Simulation summary

With r2SCAN+rVV10, we obtain for C12H12CdCl2N2O2 (space group P-1, no. 2) a NN H–C separation of 1.08 Å, a NN N–C separation of 1.29 Å, a NN C–O separation of 1.35 Å, a minimum C–C interatomic distance of 1.38 Å, a NN N–Cd separation of 2.45 Å and a NN Cd–Cl separation of 2.60 Å.
Calculations on SrZn3Al (space group I4mm, no. 107) with r²SCAN yield a NN Zn–Al separation of 2.58 Å, a minimum Zn–Zn interatomic distance of 2.58 Å and a NN Sr–Zn separation of 3.35 Å.
Calculations on Ba3Hg2P4 (space group C2/m, no. 12) with r2SCAN+rVV10 yield a DOS at E_F with SOC of 0.08 per eV per atom.
With r2SCAN+rVV10, we obtain for Na2LiAsSe4 (space group I-4, no. 82) an As quadrupolar coupling magnitude of 2.84 MHz, a highest As NQR frequency of 1.42 MHz, a zz component of the Se electric-field-gradient tensor in its principal axis system of 51.5 ×10²¹ V/m² and a Se-site field-gradient asymmetry parameter of 0.01.
Calculations on YRhSi (space group P21/c, no. 14) with r²SCAN yield a NN Rh–Si separation of 2.35 Å and a NN Y–Rh separation of 2.96 Å.
With r2SCAN+U shifted to the HSE06 gap, we obtain for K2CeNb5O15 (space group P4/mbm) a refractive index n (λ → ∞) of 2.18, an optical dielectric constant of 4.74, a refractive index at a wavelength of 589 nm of 2.26, a birefringence in the long-wavelength limit of 0.020, a birefringence Δn at 589 nm of 0.014 and an optical absorption edge at 1 μm⁻¹ (direct transitions only) of 2.73 eV.
Calculations on La2Ni2Ru (space group C2/c) with r²SCAN yield a ρλ figure of merit along the worst transport axis of 28.0 ×10⁻¹⁶ Ω m².
With r²SCAN, we obtain for Hf4BSe5 (space group C2/m, no. 12) a real part of the dielectric function at 633 nm of 6.6 and an imaginary part of the dielectric constant at a wavelength of 633 nm of 11.